Computed values

crystal; space group; system; functional; remark; result
O vacancy near the interface of monoclinic HfO₂ with its (001) face on amorphous SiO₂; -; z = 1.5 Å into m-HfO₂, with z = 0 at interface 1; TASK; "one site in one model; the defect moves or rebonds away from this site; its rebonding leaves an atom further out short of a bond; the same calculation in HSE06 missed its lab check"; "(+2/0) charge transition level above the VBM of monoclinic HfO₂ 3.53 eV; (0/-2) charge transition level above the VBM of monoclinic HfO₂ 5.01 eV"
hydroxyl-covered (0001) face of alpha-Al₂O₃ with 15.3 bridged OH groups/nm²; -; "band of the O-H stretch of hydrogen-bonded OH bonded to two Al (the lower in wavenumber of 2 such; one mode per cell) at the reacting site after the step O-H* + (O)2MoF4* → (O)3MoF3* + HF (earlier: MoF6 binds at O-H and loses F as HF, then the grafted group loses F as HF to another O-H), lateral cell size 1.4 nm²"; rev-vdW-DF2; "not checked against measurements; the product may have lower forms"; infrared intensity I_⊥ (per cell, field perpendicular to the surface plane) 60 km/mol
TiSi2; Cmcm; Zn migration by the vacancy mechanism, on Si's site, paired with a vacancy of Si, axes a < c < b; PBEsol on r²SCAN geometries; not checked against measurements; vacancy–solute binding energy, positive for attraction -0.14 eV
α-cristobalite SiO2(101) with 4.9 OCH3 per nm²; -; "surface O atom (bonded to H and Si; donating an H bond to O; 1.2 Å below the adsorbate-free surface's top heavy atom) beside reacted H2O (split into CH4O (with CH3 from the slab, with no bond to the surface) and H (on O)), coverage 0.61 per nm²"; r²SCAN on r²SCAN+rVV10 geometries; other products may be lower; "O Bader charge (ground state) -1.49 e; Bader charge on core-ionised O, counting the hole's positive charge -0.88 e"
bare bixbyite In2O3(111); -; "surface In atom (bonded to 5 O, and to Cl of the adsorbate; 1.0 Å below the adsorbate-free surface's top heavy atom; one of 2 alike) beside reacted TaCl5 (split into Cl4Ta (on In and O) and Cl (on In)), coverage 0.56 per nm²"; PBEsol ΔSCF on r²SCAN+rVV10 geometries; "its lab check passed, but had no case like this; other products may be lower"; In 3d5/2 CLS relative to the substrate component 0.09 eV
the reaction AlH3(N(CH3)3)* → AlH3* + N(CH3)3* on Mo(110) precovered with 2.3 acac per nm²; -; 1.75 nm² cell, acac: acetylacetonate; rev-vdW-DF2; "this method missed its lab check on clean surfaces' barriers; the layer has a lower arrangement that the search missed; the clean surface was searched harder than the layer; only an estimate, as no saddle converged; the clean surface's cell may differ in width"; transition-state destabilization relative to the clean surface, both energies referenced to the gas (positive = less stable) 0.58 eV
amorphous indium gallium zinc oxide with an atomic ratio of In:Ga:Zn = 3:1:1; -; "O atom (bonded to 3 In and 1 Zn; 3.00 Å from the defect) at an O vacancy holding one H (charge -1; as H on metal; the missing O was bonded to 2 In and 1 Ga; nearest metals In at 2.0 Å, Ga at 2.2 Å, In at 2.3 Å, In at 3.4 Å and Ga at 3.6 Å)"; HSE06 on r²SCAN geometries; "such values missed their lab check; a learned potential made the glass; metals trap two of the electrons, and in HSE06 such forms are almost never as stable as charge +1; the sign means little, as η is near 1"; ¹⁷O C_Q -3.91 MHz
uncoated wurtzite-phase ZnO (10-10); -; ordered monolayer of the carboxylic acid C13H26O2 (R-COOH → RCOO* + H*, R = dodecyl, H* on a surface anion), molecular coverage 2.98 nm⁻², 1 per periodic cell; rev-vdW-DF2; "this kind of calculation missed its lab check; such changes were mostly too negative"; coating-induced work function change Δφ from the vacuum level shift under flat-band conditions -0.79 eV
Ru(0001), with a quarter layer of O in hcp hollows (2×2); -; band of the antisymmetric C-H stretch of CH3 bonded to Al and Ru (one mode per cell) at the reacting site after the step AlMe3 → AlMe2* + Me*, 1.0 nm² cell; rev-vdW-DF2; the product may have lower forms; average bond length for the stretching mode 1.107 angstrom
hydrogen interstitial near the interface between orthorhombic HfO₂(100) and amorphous Al₂O₃; -; depth of 3.6 Å in amorphous Al₂O₃ from interface 1, 1 O neighbor(s) in charge state +1, 2 Al neighbor(s) in charge state -1; HISS; "one site in one model; includes a wider rearrangement of the stack; the same calculation in HSE06 missed its lab check"; E_t − E_V (+1/-1, o-HfO₂) 4.68 eV
reactant complex of the gas-phase ligand exchange Cu(acac)2 + SiCl4 → Cu(acac)Cl + SiCl3OC(CH3)(CHC(CH3)(O)); -; "doublet; acac: acetylacetonate"; PBE0-D3(BJ)//ωB97X-D3(BJ); not checked against measurements; ΔH(298 K) relative to separated reactants -23.0 kJ/mol
amorphous indium gallium zinc oxide with an atomic ratio of In:Ga:Zn = 5:1:3; -; "O atom (bonded to 3 In; 3.22 Å from the defect) at an O vacancy holding one H (charge +1; as H on metal; the missing O was bonded to 2 In and 2 Zn; nearest metals In at 1.9 Å, Zn at 2.0 Å, Zn at 2.4 Å, In at 2.6 Å and Ga at 3.5 Å)"; r²SCAN; "such values missed their lab check; a learned potential made the glass"; "¹⁷O C_Q 4.95 MHz; electric field gradient asymmetry parameter 0.36"
CoSi2; Fm-3m; He trapped at a vacancy of Si, He next to 7 Si and 6 Co; r²SCAN; -; "q_Bader(He) -0.12 e; V_Bader(He) 4.3 Å³"
Pd_1 on Zr(0001); -; -; transition-state theory on PBEsol; the same calculation in r2SCAN+rVV10 missed its lab check on barriers; "adatom hop rate per path along the easy diffusion direction at 25 °C 7.1e+07 s⁻¹; adatom hop rate per path along the easy diffusion direction at 100 °C 5.9e+08 s⁻¹; adatom hop rate per path along the easy diffusion direction at 250 °C 6.6e+09 s⁻¹; adatom hop rate per path along the easy diffusion direction at 400 °C 2.5e+10 s⁻¹"
pristine p(2×2)-reconstructed Ge(100) with buckled dimers; -; Cl atom (bonded to Zr, and to Ge of the surface) of intact adsorbed ZrCl4, at a coverage of 0.78/nm²; HSE06 ΔSCF on r²SCAN+rVV10 geometries; its lab check passed, but had no case like this; BE(Cl 2p3/2) relative to E_vac of the surface prior to adsorption (single-line experimental calibration) 203.99 eV
bilayer of MoSiGeN4 (N-Ge-N-Mo-N-Si-N from the bottom) on MoSiGeN4 (N-Si-N-Mo-N-Ge-N from the bottom) in AbBcBbA CbBaBbC stacking; -; stacking written from the bottom layer up, anion sites capitalized; LDA; not checked against measurements; "E_rel (reference: AbBcBbA BaAcAaB stacking) 36.06 meV per unit cell; vertical distance between the nearest atomic planes of adjacent layers 3.009 angstrom; rigid-layer shear mode frequency 8.6 cm^-1; ω_LBM (rigid layers) 22.4 cm^-1"
amorphous La2Si2O7; -; reaction Si-O + HF → Si-F + H-O of one molecule with one Si-O bond, at one 1.6 Å bond picked as typical, with the attacked Si bonded to 4 O, and the leaving O to 1 Si and 2 La at angles of 124° and 134° to the bond, in the product; r²SCAN+rVV10; "a learned potential made the glass; other bonds change too; the molecule splits at another bond first"; "Bader charge on Si at the site of attack 3.23 e; q_Bader(leaving O) -1.32 e; partial charge (Bader) on the molecule's F -0.87 e; Bader effective charge of the H atom that undergoes transfer 0.59 e"
amorphous indium gallium zinc oxide with an atomic ratio of In:Ga:Zn = 2:1:2; -; "Ga atom (bonded to 5 O; to 4 O without the defect; 3.50 Å from the defect) at an O vacancy (charge 0; the missing O was bonded to 1 In, 1 Ga and 1 Zn; nearest metals Ga at 1.6 Å, In at 1.6 Å, Zn at 2.0 Å, In at 3.3 Å and Zn at 3.4 Å)"; HSE06 on r²SCAN geometries; "such values missed their lab check; a learned potential made the glass"; ⁷¹Ga C_Q -10.5 MHz
Os; P6₃/mmc, no. 194; vacancy-mediated migration of K, substitutional on the Os site, paired with V_Os; optB86b-vdW on r²SCAN geometries; the same calculation in r2SCAN missed its lab check on differences between solutes; "intrinsic diffusion activation energy (equilibrium vacancies) 4.97 eV; Q at fixed vacancy concentration 1.66 eV"
amorphous In-Zn mixed oxide with a molar In-to-Zn ratio of 2:1; -; "O atom (of a hydroxyl; neighbours In at 2.19 Å (which has 5 O), In at 2.28 Å (6 O), In at 2.32 Å (5 O); H at 0.978 Å; 0.98 Å from the defect) at interstitial H (charge -1; as a hydroxyl; nearest metals In at 2.4 Å, In at 2.7 Å, In at 2.7 Å, In at 3.3 Å and In at 3.4 Å)"; r²SCAN; "such values missed their lab check; a learned potential made the glass; it may ionize in a larger cell; metals trap two of the electrons, and in HSE06 such forms are almost never as stable as charge +1"; "¹⁷O C_Q -5.57 MHz; electric field gradient asymmetry parameter 0.55"
amorphous Ga-Zn oxide (Ga:Zn = 1:5); -; "O atom (bonded to 2 Ga and 1 Zn; to 2 Ga and 2 Zn without the defect; 2.92 Å from the defect) at an O vacancy holding one H (charge +1; as H on metal; the missing O was bonded to 2 Ga and 1 Zn; nearest metals Ga at 1.7 Å, Zn at 2.0 Å, Ga at 2.9 Å, Zn at 3.1 Å and Ga at 3.4 Å)"; r²SCAN; "not checked against measurements; a learned potential made the glass; without the cell's charged background, about 0.2 eV higher per unit of positive charge; with the core hole its sign may differ"; "initial-state O 1s core-level shift (CLS) from the mean O binding energy in the defect-free film 0.55 eV; initial-state O 1s core-level binding energy shift relative to the same atom in the defect-free structure 0.09 eV"
LaF3(0001); -; reaction La* + 3 F* + 2 Hacnac(g) → La vacancy + LaF(acnac)2(g) + 2 HF(g) (acnac = 4-iminopent-2-en-2-olate) at a top La atom (originally bonded to 9 F), 1.33 nm² cell; HSE06-D3(BJ)//r²SCAN+rVV10; r2SCAN+rVV10 missed its lab check on which materials etch; overall ΔE per removed atom 5.91 eV
MoP; P-6m2; interstitial B, most stable site, B next to 3 P and 6 Mo; r²SCAN; -; "energy quantum of the softest of the three localised boron vibrations with the host held fixed 42 meV; B vibrational energy ħω (middle of three modes, frozen host lattice) 72 meV; highest B vibrational frequency ħω in the rigid-lattice approximation 72 meV"
amorphous Si₂N₂O terminated with 1.7 NH₂, 3.4 OH and 3.4 NH groups per nm²; -; etch step (*N)(*O)2Si(NH2) + HCl(g) → (*N)(*O)2SiCl + NH3(g) (HCl replacing NH2), fourfold-coordinated Si, initially 1.63/1.64 Å from its O neighbors and 1.71/1.72 Å from its N neighbors, 1.71 Å bond dissociates, 1.18 nm² simulation cell; HSE06-D3(BJ)//r²SCAN+rVV10; "not checked against measurements; its edge-sharing tetrahedra may be unusually reactive; one patch of a glass that a learned potential made; one site of one small amorphous model; the surface is metastable, as it has a lower form"; "ΣE(isolated products) − ΣE(isolated reactants) -0.44 eV; E(adsorbed products) − E(separated reactants) -0.99 eV; desorption energy E_des of the volatile product 0.55 eV"